Relaxed structures from a DFT study of V on Si's site at the threading edge (a-type) dislocation in SiC (P63mc)

They can include metastable forms and reference structures, such as a clean host or a free molecule. Learned potentials proposed many of the starting structures, and made any amorphous part.

The defect in the dipole's cell (C240Si239V, charge +1), relaxed in r2SCAN:
480
Lattice="13.9724 -16.1839 0.0157 16.7774 16.1839 -0.0009 0 0 10.0766" pbc="T T T"
Si 3.01 -3.271 0.005
Si 8.904 -3.334 0.007
Si 11.852 -3.202 0.007
Si 9.947 -0.526 0.007
Si 12.96 -0.448 0.007
Si 16.019 -0.388 0.012
Si 4.047 2.11 0.009
Si 7.648 2.098 0.023
Si 10.849 2.241 0.004
Si 9.009 4.913 0.001
Si 4.809 -0.773 0.075
Si 7.114 -0.804 0.11
Si 19.161 -0.249 0.074
C 5.96 -3.474 1.848
C 14.839 -13.966 1.898
C 10.42 -11.256 1.888
C 13.492 -11.276 1.896
C 16.627 -11.31 1.906
C 8.994 -8.602 1.882
C 12.036 -8.609 1.891
C 15.117 -8.587 1.899
C 18.234 -8.562 1.905
C 21.333 -8.538 1.908
C 7.483 -6.014 1.875
C 10.503 -5.968 1.886
C 13.531 -5.905 1.894
C 16.622 -5.838 1.898
C 22.901 -5.759 1.902
C 19.762 -5.722 1.909
C 8.91 -3.369 1.883
C 3.024 -3.265 1.886
C 11.855 -3.227 1.895
C 14.89 -3.164 1.897
C 24.614 -3.076 1.901
C 18.03 -3.039 1.903
C 21.39 -2.957 1.882
C 7.303 -0.763 1.935
C 4.679 -0.68 1.925
C 1.836 -0.493 1.873
C 10.038 -0.547 1.886
C 12.978 -0.457 1.892
C 15.999 -0.391 1.9
C 26.528 -0.414 1.895
C 29.589 -0.445 1.895
C 23.43 -0.308 1.885
C 19.022 -0.099 1.923
C 4.103 2.1 1.895
C 7.504 2.058 1.903
C 10.778 2.212 1.895
C 28.503 2.249 1.891
C 13.888 2.298 1.887
C 25.467 2.303 1.878
C 16.861 2.411 1.87
C 22.521 2.467 1.87
C 19.772 2.573 1.869
C 5.819 4.818 1.893
C 8.978 4.887 1.901
C 12.104 4.973 1.893
C 15.159 5.039 1.885
C 24.178 5.015 1.876
C 18.164 5.104 1.879
C 21.179 5.132 1.873
C 22.722 7.643 1.876
C 10.471 7.672 1.892
C 13.564 7.699 1.888
C 16.613 7.716 1.883
C 19.652 7.69 1.878
C 21.201 10.214 1.873
C 18.178 10.329 1.882
C 12.056 10.388 1.886
C 15.14 10.376 1.884
C 16.819 13.031 1.885
C 13.765 13.062 1.885
Si 13.205 -14.86 2.525
Si 11.915 -12.163 2.523
Si 15.016 -12.184 2.522
Si 10.497 -9.495 2.523
Si 13.564 -9.495 2.525
Si 16.67 -9.492 2.525
Si 19.788 -9.508 2.525
Si 8.999 -6.865 2.521
Si 5.947 -6.822 2.52
Si 12.029 -6.841 2.523
Si 15.095 -6.784 2.524
Si 18.214 -6.711 2.525
Si 21.326 -6.68 2.529
Si 4.451 -4.251 2.514
Si 7.455 -4.298 2.514
Si 10.423 -4.217 2.521
Si 13.413 -4.12 2.523
Si 16.512 -4.027 2.524
Si 26.144 -4.008 2.53
Si 22.978 -3.945 2.535
Si 19.72 -3.849 2.534
Si 5.981 -1.773 2.51
Si 8.732 -1.625 2.52
Si 3.193 -1.504 2.532
Si 11.574 -1.441 2.52
Si 14.568 -1.376 2.514
Si 24.92 -1.303 2.535
Si 28.006 -1.348 2.528
Si 17.702 -1.236 2.508
Si 5.707 0.979 2.471
Si 9.284 1.172 2.505
Si 2.368 1.256 2.504
Si 12.441 1.318 2.514
Si 15.479 1.39 2.512
Si 26.913 1.356 2.524
Si 18.394 1.543 2.495
Si 23.902 1.458 2.526
Si 4.208 3.916 2.5
Si 7.419 3.895 2.5
Si 10.593 4.017 2.511
Si 13.683 4.091 2.516
Si 25.639 4.073 2.518
Si 16.7 4.171 2.514
Si 22.634 4.2 2.517
Si 19.694 4.278 2.525
Si 8.929 6.723 2.515
Si 12.036 6.777 2.517
Si 15.101 6.813 2.518
Si 18.132 6.841 2.519
Si 21.181 6.846 2.522
Si 24.227 6.754 2.518
Si 19.667 9.415 2.52
Si 10.484 9.491 2.515
Si 13.589 9.484 2.516
Si 16.643 9.471 2.519
Si 15.261 12.147 2.517
Si 18.27 12.079 2.52
Si 17.065 14.805 2.514
Si 21.904 -1.281 2.603
V 21.059 1.296 2.569
C 5.958 -1.863 4.326
C 21.126 1.706 4.293
C 13.256 -14.866 4.424
C 11.939 -12.171 4.419
C 15.035 -12.187 4.422
C 10.505 -9.505 4.414
C 13.573 -9.502 4.42
C 16.677 -9.493 4.427
C 19.792 -9.52 4.434
C 9.002 -6.876 4.404
C 12.029 -6.853 4.415
C 5.944 -6.834 4.4
C 15.092 -6.793 4.424
C 18.217 -6.714 4.432
C 21.327 -6.684 4.436
C 4.444 -4.28 4.386
C 7.456 -4.329 4.39
C 10.418 -4.243 4.404
C 13.391 -4.136 4.418
C 16.493 -4.044 4.429
C 26.163 -4.016 4.431
C 22.975 -3.94 4.447
C 19.729 -3.823 4.439
C 8.756 -1.703 4.4
C 3.236 -1.526 4.406
C 11.527 -1.47 4.414
C 14.498 -1.406 4.411
C 28.063 -1.36 4.421
C 17.586 -1.313 4.396
C 24.985 -1.308 4.418
C 21.981 -1.244 4.369
C 5.654 1.058 4.415
C 9.258 1.174 4.422
C 2.407 1.259 4.415
C 12.383 1.307 4.42
C 26.969 1.345 4.416
C 15.409 1.38 4.416
C 23.97 1.424 4.408
C 18.305 1.569 4.412
C 4.212 3.925 4.41
C 7.41 3.868 4.415
C 10.578 4.007 4.416
C 13.661 4.076 4.416
C 25.66 4.057 4.413
C 16.675 4.157 4.412
C 22.663 4.215 4.394
C 19.667 4.271 4.399
C 8.922 6.71 4.418
C 12.03 6.767 4.417
C 15.096 6.802 4.413
C 18.124 6.833 4.403
C 21.177 6.835 4.399
C 24.234 6.753 4.404
C 19.663 9.402 4.398
C 10.484 9.485 4.42
C 13.596 9.476 4.414
C 16.648 9.463 4.406
C 15.285 12.136 4.408
C 18.288 12.067 4.399
C 17.118 14.789 4.409
Si 14.875 -13.971 5.046
Si 10.441 -11.263 5.044
Si 13.51 -11.284 5.043
Si 16.634 -11.316 5.039
Si 8.999 -8.606 5.042
Si 12.04 -8.618 5.043
Si 15.117 -8.596 5.043
Si 18.235 -8.575 5.044
Si 21.331 -8.553 5.047
Si 7.48 -6.032 5.041
Si 10.497 -5.984 5.042
Si 13.519 -5.919 5.043
Si 16.609 -5.855 5.044
Si 19.761 -5.74 5.044
Si 5.954 -3.521 5.044
Si 8.897 -3.425 5.047
Si 3.049 -3.281 5.033
Si 11.822 -3.246 5.042
Si 14.851 -3.183 5.043
Si 24.652 -3.081 5.048
Si 4.793 -0.7 5.001
Si 12.89 -0.47 5.048
Si 26.609 -0.423 5.044
Si 23.524 -0.328 5.027
Si 7.492 2.015 5.038
Si 4.105 2.112 5.022
Si 10.744 2.207 5.039
Si 28.55 2.24 5.045
Si 13.829 2.289 5.045
Si 25.524 2.292 5.049
Si 22.615 2.486 5.02
Si 19.711 2.557 5.039
Si 5.817 4.804 5.03
Si 8.966 4.864 5.028
Si 12.087 4.964 5.036
Si 15.139 5.033 5.041
Si 24.202 5.021 5.04
Si 18.145 5.104 5.043
Si 21.179 5.118 5.036
Si 22.72 7.635 5.039
Si 10.469 7.659 5.034
Si 13.563 7.692 5.037
Si 16.613 7.712 5.039
Si 19.65 7.684 5.038
Si 21.199 10.2 5.038
Si 18.189 10.323 5.035
Si 12.07 10.379 5.035
Si 15.154 10.369 5.036
Si 16.854 13.022 5.035
Si 13.804 13.055 5.033
Si 22.907 -5.77 5.052
Si 17.995 -3.076 5.05
Si 21.411 -2.931 5.065
Si 7.271 -1.027 5.098
Si 9.959 -0.564 5.063
Si 1.916 -0.503 5.055
Si 29.66 -0.453 5.052
Si 15.848 -0.378 5.053
Si 18.607 -0.067 5.135
Si 16.783 2.415 5.064
C 14.863 -13.967 6.94
C 10.435 -11.251 6.929
C 13.501 -11.272 6.933
C 16.626 -11.307 6.935
C 9.003 -8.583 6.922
C 12.038 -8.599 6.929
C 15.115 -8.587 6.936
C 18.234 -8.575 6.943
C 21.333 -8.548 6.946
C 7.485 -6.001 6.915
C 10.495 -5.95 6.924
C 13.522 -5.899 6.932
C 16.615 -5.848 6.941
C 19.752 -5.74 6.943
C 5.954 -3.499 6.905
C 8.871 -3.353 6.913
C 3.042 -3.279 6.903
C 11.816 -3.221 6.926
C 14.862 -3.165 6.933
C 18.005 -3.069 6.944
C 24.602 -3.065 6.943
C 5.133 -0.784 6.874
C 6.772 -0.809 6.888
C 9.805 -0.55 6.94
C 2.037 -0.509 6.937
C 12.868 -0.466 6.933
C 29.68 -0.452 6.939
C 15.904 -0.407 6.931
C 26.602 -0.422 6.933
C 18.937 -0.308 6.9
C 23.555 -0.338 6.906
C 4.106 2.115 6.925
C 7.583 2.09 6.936
C 10.793 2.229 6.935
C 28.538 2.245 6.934
C 13.873 2.296 6.935
C 25.514 2.299 6.931
C 16.859 2.372 6.941
C 22.619 2.541 6.88
C 19.743 2.574 6.894
C 5.829 4.797 6.931
C 8.993 4.901 6.923
C 12.108 4.985 6.928
C 15.163 5.035 6.928
C 18.159 5.117 6.919
C 24.202 5.05 6.918
C 21.18 5.172 6.902
C 10.47 7.682 6.929
C 13.567 7.705 6.927
C 16.615 7.725 6.921
C 19.647 7.71 6.912
C 22.723 7.669 6.914
C 21.197 10.223 6.911
C 18.183 10.338 6.915
C 12.055 10.396 6.929
C 15.148 10.384 6.923
C 16.849 13.032 6.918
C 13.782 13.065 6.921
C 22.882 -5.737 6.95
C 21.312 -2.87 6.959
Si 4.58 -2.492 7.545
Si 22.331 0.842 7.529
Si 20.115 0.896 7.55
Si 21.194 3.482 7.549
Si 16.52 -13.111 7.568
Si 13.354 -13.05 7.566
Si 11.988 -10.371 7.564
Si 15.08 -10.391 7.564
Si 18.226 -10.432 7.566
Si 8.962 -10.316 7.564
Si 7.489 -7.713 7.562
Si 10.52 -7.706 7.563
Si 13.565 -7.692 7.563
Si 16.66 -7.672 7.564
Si 19.776 -7.614 7.566
Si 22.877 -7.591 7.57
Si 5.958 -5.182 7.562
Si 8.963 -5.098 7.566
Si 11.967 -5.007 7.562
Si 15.022 -4.967 7.563
Si 18.133 -4.89 7.564
Si 24.491 -4.867 7.565
Si 21.313 -4.781 7.566
Si 7.343 -2.547 7.568
Si 10.245 -2.332 7.563
Si 13.254 -2.258 7.562
Si 16.327 -2.202 7.564
Si 26.26 -2.194 7.564
Si 19.514 -2.077 7.561
Si 23.08 -2.083 7.562
Si 3.757 0.341 7.565
Si 8.087 0.337 7.586
Si 0.562 0.446 7.558
Si 11.228 0.452 7.57
Si 14.28 0.518 7.572
Si 25.163 0.534 7.561
Si 28.212 0.478 7.567
Si 17.268 0.615 7.591
Si 5.837 2.927 7.569
Si 9.121 3.092 7.558
Si 12.272 3.195 7.562
Si 27.071 3.171 7.566
Si 15.309 3.266 7.573
Si 24.124 3.321 7.556
Si 18.253 3.392 7.564
Si 7.386 5.773 7.553
Si 10.518 5.861 7.555
Si 13.611 5.921 7.559
Si 16.641 5.977 7.562
Si 19.659 5.998 7.561
Si 22.715 5.958 7.561
Si 21.19 8.513 7.559
Si 12.021 8.597 7.555
Si 15.098 8.614 7.557
Si 18.143 8.596 7.557
Si 19.729 11.161 7.555
Si 13.637 11.286 7.553
Si 16.706 11.264 7.554
Si 18.425 13.903 7.554
Si 15.384 13.96 7.552
C 8.947 -10.313 9.445
C 7.491 -7.699 9.441
C 5.962 -5.152 9.433
C 8.98 -5.08 9.448
C 4.524 -2.477 9.427
C 7.402 -2.505 9.433
C 3.567 0.369 9.434
C 8.288 0.376 9.441
C 20.411 0.887 9.431
C 22.039 0.853 9.42
C 24.085 3.319 9.43
C 18.299 3.389 9.431
C 21.198 3.525 9.415
C 16.657 5.979 9.446
C 19.663 6.012 9.437
C 22.717 5.973 9.436
C 21.194 8.523 9.439
C 15.097 8.62 9.449
C 18.139 8.602 9.444
C 19.715 11.166 9.444
C 13.618 11.294 9.449
C 16.688 11.273 9.448
C 18.374 13.914 9.445
C 15.333 13.968 9.447
C 14.433 -15.726 9.458
C 16.489 -13.101 9.471
C 13.314 -13.04 9.461
C 11.972 -10.363 9.456
C 15.069 -10.382 9.465
C 18.227 -10.43 9.473
C 10.521 -7.698 9.451
C 13.567 -7.68 9.46
C 16.665 -7.662 9.466
C 19.775 -7.599 9.473
C 22.878 -7.583 9.473
C 11.984 -4.989 9.457
C 15.042 -4.951 9.461
C 18.149 -4.871 9.467
C 24.477 -4.859 9.466
C 21.314 -4.776 9.47
C 10.299 -2.307 9.452
C 13.31 -2.239 9.458
C 16.385 -2.181 9.464
C 26.209 -2.188 9.464
C 19.575 -2.052 9.484
C 23.026 -2.087 9.466
C 11.346 0.474 9.451
C 14.391 0.532 9.459
C 25.029 0.545 9.456
C 28.124 0.486 9.459
C 17.447 0.608 9.456
C 5.842 2.887 9.466
C 9.158 3.109 9.466
C 12.32 3.209 9.458
C 27.028 3.18 9.452
C 15.363 3.276 9.451
C 7.389 5.777 9.46
C 10.532 5.873 9.459
C 13.628 5.93 9.453
C 12.02 8.605 9.453
Si 14.812 -13.962 10.085
Si 13.48 -11.266 10.083
Si 16.609 -11.303 10.086
Si 10.414 -11.24 10.081
Si 8.995 -8.575 10.08
Si 12.032 -8.592 10.081
Si 15.11 -8.58 10.082
Si 18.232 -8.572 10.083
Si 21.333 -8.542 10.086
Si 7.485 -5.978 10.08
Si 10.502 -5.942 10.081
Si 13.531 -5.888 10.08
Si 16.623 -5.837 10.08
Si 19.752 -5.742 10.084
Si 22.886 -5.74 10.078
Si 5.955 -3.435 10.063
Si 14.897 -3.148 10.081
Si 24.579 -3.055 10.079
Si 18.038 -3.049 10.08
Si 21.322 -2.916 10.06
Si 1.906 -0.497 10.067
Si 26.503 -0.408 10.082
Si 29.596 -0.442 10.085
Si 23.348 -0.295 10.073
Si 13.932 2.31 10.079
Si 25.456 2.312 10.073
Si 28.486 2.254 10.082
Si 16.93 2.385 10.069
Si 22.557 2.527 10.074
Si 19.821 2.565 10.071
Si 5.828 4.796 10.07
Si 12.129 4.997 10.077
Si 15.185 5.049 10.077
Si 24.182 5.049 10.077
Si 18.186 5.122 10.079
Si 21.185 5.193 10.081
Si 10.477 7.688 10.072
Si 13.572 7.714 10.074
Si 16.62 7.731 10.077
Si 19.653 7.725 10.079
Si 22.727 7.681 10.077
Si 21.202 10.244 10.077
Si 18.174 10.344 10.077
Si 12.049 10.405 10.069
Si 15.138 10.392 10.073
Si 16.813 13.044 10.075
Si 13.75 13.076 10.07

The defect in the perfect supercell (C240Si239V, net moment 1 μB), relaxed in r2SCAN:
480
Lattice="15.3883 -15.992 0 15.3883 15.992 0 0 0 10.0766" pbc="T T T"
Si 6.157 -5.332 -0.001
Si 24.62 -5.332 -0.001
Si 3.088 0.001 -0.001
Si 27.689 0.002 -0.001
Si 12.31 5.329 -0.001
Si 15.389 5.329 -0.001
Si 18.467 5.329 -0.001
Si 10.769 7.991 -0.001
Si 13.849 7.992 0
Si 16.928 7.992 0
Si 20.008 7.991 -0.001
Si 12.304 10.649 0.002
Si 18.473 10.649 0.002
Si 15.389 10.653 0.001
Si 13.834 13.303 0.005
Si 16.943 13.303 0.005
C 13.849 -13.324 1.887
C 16.928 -13.324 1.887
C 12.31 -10.657 1.886
C 15.388 -10.658 1.885
C 18.467 -10.657 1.886
C 7.695 -7.996 1.887
C 10.772 -7.994 1.887
C 13.85 -7.993 1.886
C 16.927 -7.993 1.886
C 20.005 -7.994 1.887
C 6.157 -5.332 1.888
C 9.234 -5.33 1.887
C 12.311 -5.329 1.887
C 15.388 -5.328 1.887
C 18.466 -5.329 1.887
C 21.543 -5.33 1.887
C 24.62 -5.332 1.888
C 4.618 -2.667 1.888
C 7.696 -2.666 1.887
C 10.772 -2.665 1.887
C 13.85 -2.664 1.887
C 16.927 -2.664 1.887
C 20.005 -2.665 1.887
C 23.081 -2.666 1.887
C 26.159 -2.668 1.888
C 3.081 -0.001 1.887
C 6.158 -0.001 1.887
C 9.234 0 1.887
C 12.311 0 1.887
C 15.389 0 1.887
C 18.466 0 1.887
C 21.543 0 1.887
C 24.619 0 1.887
C 27.696 -0.001 1.887
C 4.617 2.666 1.886
C 7.694 2.665 1.887
C 10.772 2.665 1.887
C 13.85 2.665 1.888
C 16.927 2.665 1.888
C 20.005 2.665 1.887
C 23.083 2.665 1.887
C 26.16 2.666 1.886
C 6.155 5.331 1.887
C 9.232 5.33 1.887
C 12.31 5.329 1.888
C 15.389 5.329 1.888
C 18.467 5.329 1.888
C 21.545 5.33 1.887
C 24.622 5.331 1.887
C 7.694 7.996 1.887
C 10.77 7.993 1.888
C 13.849 7.993 1.889
C 16.928 7.993 1.889
C 20.007 7.993 1.888
C 12.307 10.656 1.89
C 15.389 10.657 1.89
C 18.47 10.656 1.89
C 13.844 13.318 1.893
C 16.933 13.318 1.893
C 15.389 15.973 1.933
Si 15.388 -14.218 2.511
Si 13.85 -11.545 2.517
Si 16.927 -11.545 2.517
Si 9.234 -8.884 2.518
Si 12.311 -8.881 2.518
Si 15.389 -8.881 2.517
Si 18.466 -8.881 2.518
Si 21.543 -8.884 2.518
Si 7.696 -6.22 2.519
Si 10.772 -6.218 2.518
Si 13.85 -6.217 2.518
Si 16.927 -6.217 2.518
Si 20.005 -6.217 2.518
Si 23.081 -6.22 2.519
Si 6.157 -3.555 2.519
Si 9.234 -3.553 2.518
Si 12.311 -3.552 2.518
Si 15.389 -3.552 2.518
Si 18.466 -3.553 2.518
Si 21.543 -3.553 2.518
Si 24.619 -3.555 2.519
Si 1.546 -0.895 2.524
Si 4.62 -0.89 2.517
Si 7.696 -0.889 2.518
Si 10.773 -0.888 2.518
Si 13.85 -0.888 2.518
Si 16.927 -0.888 2.518
Si 20.004 -0.888 2.518
Si 23.081 -0.889 2.518
Si 26.156 -0.89 2.517
Si 29.231 -0.895 2.524
Si 3.078 1.777 2.516
Si 6.155 1.777 2.518
Si 9.233 1.777 2.518
Si 12.311 1.777 2.518
Si 15.389 1.777 2.519
Si 18.466 1.777 2.518
Si 21.544 1.777 2.518
Si 24.622 1.777 2.518
Si 27.699 1.777 2.516
Si 4.616 4.444 2.517
Si 7.693 4.442 2.518
Si 10.771 4.441 2.519
Si 13.849 4.441 2.519
Si 16.927 4.441 2.519
Si 20.006 4.441 2.519
Si 23.084 4.442 2.518
Si 26.161 4.444 2.517
Si 9.232 7.106 2.519
Si 12.31 7.106 2.519
Si 15.389 7.106 2.52
Si 18.467 7.106 2.519
Si 21.545 7.106 2.519
Si 10.769 9.769 2.52
Si 13.849 9.77 2.52
Si 16.929 9.77 2.52
Si 20.008 9.769 2.52
Si 12.306 12.432 2.522
Si 15.388 12.434 2.521
Si 18.47 12.432 2.522
C 15.388 -14.215 4.413
C 13.85 -11.546 4.41
C 16.927 -11.546 4.41
C 9.234 -8.884 4.413
C 12.311 -8.882 4.412
C 15.388 -8.881 4.412
C 18.466 -8.882 4.412
C 21.543 -8.884 4.413
C 7.696 -6.22 4.413
C 10.773 -6.218 4.413
C 13.85 -6.217 4.412
C 16.927 -6.217 4.412
C 20.004 -6.218 4.413
C 23.081 -6.22 4.413
C 6.157 -3.555 4.413
C 9.234 -3.553 4.413
C 12.311 -3.552 4.413
C 15.389 -3.552 4.413
C 18.466 -3.552 4.413
C 21.543 -3.553 4.413
C 24.619 -3.555 4.413
C 1.545 -0.895 4.422
C 4.62 -0.891 4.411
C 7.696 -0.889 4.413
C 10.773 -0.888 4.413
C 13.85 -0.888 4.413
C 16.927 -0.887 4.413
C 20.004 -0.888 4.413
C 23.081 -0.889 4.413
C 26.157 -0.891 4.411
C 29.232 -0.895 4.422
C 3.078 1.776 4.41
C 6.155 1.777 4.412
C 9.233 1.777 4.413
C 12.311 1.777 4.413
C 15.389 1.777 4.413
C 18.466 1.777 4.413
C 21.544 1.777 4.413
C 24.622 1.777 4.412
C 27.699 1.776 4.41
C 4.616 4.443 4.412
C 7.693 4.442 4.413
C 10.771 4.442 4.413
C 13.849 4.442 4.413
C 16.928 4.442 4.414
C 20.006 4.442 4.413
C 23.084 4.442 4.413
C 26.161 4.443 4.412
C 9.232 7.106 4.413
C 12.31 7.106 4.414
C 15.389 7.106 4.414
C 18.467 7.106 4.414
C 21.545 7.106 4.413
C 10.77 9.77 4.415
C 13.849 9.771 4.415
C 16.928 9.771 4.415
C 20.007 9.77 4.415
C 12.307 12.434 4.415
C 15.388 12.436 4.416
C 18.47 12.434 4.415
Si 13.849 -13.323 5.03
Si 16.928 -13.323 5.03
Si 12.311 -10.658 5.035
Si 15.389 -10.658 5.035
Si 18.466 -10.658 5.035
Si 7.695 -7.996 5.037
Si 10.772 -7.994 5.036
Si 13.85 -7.993 5.036
Si 16.927 -7.993 5.036
Si 20.005 -7.994 5.036
Si 6.157 -5.332 5.037
Si 9.234 -5.33 5.037
Si 12.311 -5.329 5.036
Si 15.389 -5.329 5.036
Si 18.466 -5.329 5.036
Si 21.543 -5.33 5.037
Si 24.62 -5.332 5.037
Si 4.619 -2.667 5.037
Si 7.696 -2.666 5.037
Si 10.773 -2.665 5.037
Si 13.85 -2.664 5.037
Si 16.927 -2.664 5.037
Si 20.004 -2.665 5.037
Si 23.081 -2.666 5.037
Si 26.158 -2.667 5.037
Si 3.083 -0.003 5.034
Si 6.157 -0.001 5.036
Si 9.234 0 5.037
Si 12.311 0 5.037
Si 15.389 0.001 5.037
Si 18.466 0 5.037
Si 21.543 0 5.037
Si 24.62 -0.001 5.036
Si 27.694 -0.003 5.034
Si 4.616 2.665 5.036
Si 7.694 2.665 5.036
Si 10.772 2.665 5.037
Si 13.849 2.665 5.037
Si 16.927 2.665 5.037
Si 20.005 2.665 5.037
Si 23.083 2.665 5.036
Si 26.161 2.665 5.036
Si 6.155 5.331 5.036
Si 9.232 5.33 5.037
Si 12.31 5.33 5.037
Si 15.388 5.33 5.037
Si 18.467 5.33 5.037
Si 21.545 5.33 5.037
Si 24.622 5.331 5.036
Si 7.693 7.996 5.037
Si 10.77 7.994 5.038
Si 13.849 7.994 5.038
Si 16.928 7.994 5.038
Si 20.007 7.994 5.038
Si 12.309 10.657 5.039
Si 15.388 10.659 5.04
Si 18.468 10.657 5.039
Si 13.846 13.321 5.039
Si 16.931 13.321 5.039
Si 15.388 15.988 5.037
C 13.848 -13.318 6.916
C 16.929 -13.318 6.916
C 12.31 -10.657 6.923
C 15.388 -10.657 6.923
C 18.467 -10.657 6.923
C 7.695 -7.996 6.926
C 10.772 -7.993 6.925
C 13.85 -7.993 6.924
C 16.927 -7.993 6.924
C 20.005 -7.993 6.925
C 6.157 -5.332 6.926
C 9.233 -5.33 6.925
C 12.311 -5.329 6.925
C 15.389 -5.328 6.925
C 18.466 -5.329 6.925
C 21.543 -5.33 6.925
C 24.62 -5.332 6.926
C 4.618 -2.667 6.926
C 7.695 -2.665 6.926
C 10.772 -2.665 6.925
C 13.85 -2.664 6.925
C 16.927 -2.664 6.925
C 20.005 -2.665 6.925
C 23.082 -2.665 6.926
C 26.159 -2.667 6.926
C 0 -0.001 6.942
C 3.085 -0.003 6.919
C 6.158 0 6.925
C 9.234 0 6.925
C 12.311 0 6.926
C 15.389 0 6.926
C 18.466 0 6.926
C 21.543 0 6.925
C 24.619 0 6.925
C 27.692 -0.003 6.919
C 4.617 2.666 6.925
C 7.694 2.665 6.925
C 10.772 2.665 6.926
C 13.85 2.665 6.926
C 16.927 2.665 6.926
C 20.005 2.665 6.926
C 23.083 2.665 6.925
C 26.16 2.666 6.925
C 6.155 5.331 6.925
C 9.232 5.33 6.926
C 12.31 5.329 6.926
C 15.389 5.329 6.926
C 18.467 5.329 6.926
C 21.544 5.33 6.926
C 24.622 5.331 6.925
C 7.694 7.996 6.926
C 10.771 7.994 6.926
C 13.849 7.994 6.927
C 16.928 7.994 6.927
C 20.006 7.994 6.926
C 12.309 10.657 6.927
C 15.389 10.659 6.929
C 18.468 10.657 6.927
C 13.846 13.321 6.927
C 16.931 13.321 6.927
Si 1.556 0.9 7.542
Si 29.221 0.9 7.542
Si 12.309 -12.432 7.555
Si 15.388 -12.434 7.552
Si 18.468 -12.432 7.555
Si 10.771 -9.77 7.556
Si 13.849 -9.769 7.555
Si 16.928 -9.769 7.555
Si 20.006 -9.77 7.556
Si 9.233 -7.106 7.556
Si 12.311 -7.105 7.556
Si 15.388 -7.105 7.556
Si 18.466 -7.105 7.556
Si 21.544 -7.106 7.556
Si 4.618 -4.444 7.558
Si 7.695 -4.442 7.557
Si 10.772 -4.441 7.556
Si 13.85 -4.441 7.556
Si 16.927 -4.441 7.556
Si 20.005 -4.441 7.556
Si 23.082 -4.442 7.557
Si 26.159 -4.444 7.558
Si 3.08 -1.778 7.556
Si 6.157 -1.777 7.557
Si 9.234 -1.777 7.557
Si 12.311 -1.776 7.556
Si 15.389 -1.776 7.556
Si 18.466 -1.776 7.556
Si 21.543 -1.777 7.557
Si 24.62 -1.777 7.557
Si 27.697 -1.778 7.556
Si 4.62 0.889 7.556
Si 7.696 0.888 7.556
Si 10.773 0.888 7.557
Si 13.85 0.888 7.557
Si 16.927 0.888 7.557
Si 20.004 0.888 7.557
Si 23.081 0.888 7.556
Si 26.157 0.889 7.556
Si 6.156 3.555 7.556
Si 9.233 3.553 7.557
Si 12.311 3.553 7.557
Si 15.389 3.553 7.557
Si 18.466 3.553 7.557
Si 21.544 3.553 7.557
Si 24.621 3.555 7.556
Si 7.694 6.219 7.556
Si 10.771 6.217 7.557
Si 13.849 6.217 7.558
Si 16.928 6.217 7.558
Si 20.006 6.217 7.557
Si 23.083 6.219 7.556
Si 9.232 8.883 7.557
Si 12.309 8.881 7.558
Si 15.389 8.881 7.559
Si 18.468 8.881 7.558
Si 21.545 8.883 7.557
Si 13.847 11.543 7.561
Si 16.93 11.543 7.561
Si 15.389 14.198 7.555
C 12.302 -12.418 9.45
C 15.389 -12.428 9.448
C 18.475 -12.418 9.45
C 13.848 -9.766 9.45
C 16.928 -9.766 9.45
C 1.611 0.947 9.413
C 29.166 0.947 9.413
C 15.389 14.11 9.439
C 10.768 -9.765 9.45
C 20.009 -9.765 9.45
C 9.232 -7.105 9.451
C 12.31 -7.104 9.451
C 15.389 -7.104 9.45
C 18.467 -7.104 9.451
C 21.545 -7.105 9.451
C 4.618 -4.445 9.452
C 7.695 -4.442 9.451
C 10.772 -4.441 9.451
C 13.85 -4.44 9.451
C 16.927 -4.44 9.451
C 20.005 -4.441 9.451
C 23.082 -4.442 9.451
C 26.159 -4.445 9.452
C 3.08 -1.778 9.451
C 6.158 -1.777 9.451
C 9.234 -1.777 9.451
C 12.311 -1.776 9.451
C 15.388 -1.776 9.451
C 18.466 -1.776 9.451
C 21.543 -1.777 9.451
C 24.619 -1.777 9.451
C 27.697 -1.778 9.451
C 4.628 0.889 9.451
C 7.698 0.889 9.451
C 10.773 0.888 9.451
C 13.85 0.888 9.451
C 16.927 0.888 9.451
C 20.004 0.888 9.451
C 23.079 0.889 9.451
C 26.149 0.889 9.451
C 6.157 3.556 9.45
C 9.233 3.553 9.451
C 12.311 3.552 9.452
C 15.388 3.552 9.452
C 18.466 3.553 9.452
C 21.544 3.553 9.451
C 24.619 3.556 9.45
C 7.695 6.22 9.451
C 10.771 6.216 9.452
C 13.849 6.216 9.452
C 16.928 6.216 9.452
C 20.006 6.216 9.452
C 23.082 6.22 9.451
C 9.233 8.883 9.452
C 12.307 8.876 9.453
C 15.389 8.878 9.453
C 18.47 8.876 9.453
C 21.544 8.883 9.452
C 13.84 11.529 9.455
C 16.937 11.529 9.455
V 15.388 15.982 10.018
Si 13.84 -13.303 10.075
Si 16.937 -13.303 10.075
Si 15.388 -10.652 10.072
Si 12.306 -10.649 10.074
Si 18.471 -10.649 10.074
Si 7.695 -7.996 10.075
Si 10.77 -7.991 10.075
Si 13.849 -7.991 10.074
Si 16.928 -7.991 10.074
Si 20.006 -7.991 10.075
Si 9.233 -5.329 10.075
Si 12.311 -5.328 10.075
Si 15.389 -5.328 10.075
Si 18.466 -5.328 10.075
Si 21.544 -5.329 10.075
Si 4.62 -2.667 10.075
Si 7.696 -2.665 10.075
Si 10.773 -2.665 10.075
Si 13.85 -2.664 10.075
Si 16.927 -2.664 10.075
Si 20.004 -2.664 10.075
Si 23.081 -2.665 10.075
Si 26.157 -2.667 10.075
Si 6.162 0 10.075
Si 9.235 0 10.075
Si 12.312 0 10.075
Si 15.388 0 10.075
Si 18.465 0 10.075
Si 21.541 0 10.075
Si 24.615 0 10.075
Si 4.618 2.669 10.073
Si 7.695 2.665 10.075
Si 10.772 2.665 10.075
Si 13.85 2.665 10.075
Si 16.927 2.665 10.075
Si 20.005 2.665 10.075
Si 23.082 2.665 10.075
Si 26.159 2.669 10.073
Si 6.156 5.333 10.074
Si 9.232 5.329 10.075
Si 21.545 5.329 10.075
Si 24.621 5.333 10.074
Si 7.694 7.996 10.075
